Calculated properties

## Sn$_{2}$GeO$_{6}$ [Pbcn]
the study of doping limits (r²SCAN, against HSE06's band edges) results
p-type doping limit above the valence-band top: 1.41 eV
n-type doping limit below the conduction-band bottom: -1.93 eV

## Cu3Sc5In2S10 [P3m1]
r²SCAN+rVV10 results
formation energy: -1.5 eV/atom

## antiperovskite Ca$_{3}$BiN, (211) slab
r2SCAN meta-GGA results
surface energy: 1.0 J/m2

## Mn$_{3}$AlC [Pnma]
r2SCAN meta-GGA results
formation energy: -0.2 eV/atom

## Ir$_{5}$Si$_{3}$ [R$\bar{3}$m]
r2SCAN meta-GGA results
density: 15.14 g/cm³
energy above competing phases: 2 meV/atom
cohesive energy: 6.84 eV/atom
states at Fermi level: 0.31 per eV per atom

## CaPaSb2(100) surface [#141]
r2SCAN meta-GGA results
work function: 3.9 eV

## LaSc(BO$_{3}$)$_{2}$ [P2$_{1}$]
HSE06 hybrid DFT results
calculated least direct gap: 6.31 eV

## PdScO$_{2}$ [R$\bar{3}$m]
r2SCAN meta-GGA results
formation energy: -2.4 eV/atom

## Ti$_{2}$Mo$_{3}$CoAl$_{2}$ [C2/m]
r2SCAN meta-GGA results
remark: the magnetic order is undecided
net magnetic moment: 0.0 μB/atom

## FeAl [P4/mmm]
r2SCAN meta-GGA results
magnetisation: 0.00 T
size of the spin polarisation at Fermi level: 0.00 %
lead of parallel spins over the best other order: -179.5 meV per magnetic atom

## Ti$_{6}$N$_{5}$ [P6$_{3}$/mcm], (11$\bar{2}$0) slab
r2SCAN meta-GGA results
work function: 3.4 eV

## SrAgScTeO$_{6}$ [Pc]
r2SCAN meta-GGA results
bulk modulus: 158 GPa

## CaScAl3O7 [P21/c]
HSE06 hybrid DFT results
least vertical distance from the electrons' band to the next, near its edge, in HSE06, up to 5 eV: 1.02 eV

## Li$_{8}$Al [I4/mmm]
r2SCAN meta-GGA results
formation energy: 0.0 eV/atom

## YZnF$_{5}$ [C2/c]
PBE0 results
net magnetic moment: 0.0 μB/atom

## Cd$_{5}$(SH)S$_{4}$Cl [Pmn2$_{1}$], (010) slab
HSE06, as a correction to r²SCAN+rVV10 results
ionisation energy by HSE06: 8.13 eV
electron affinity by HSE06 at the most stable face: 5.71 eV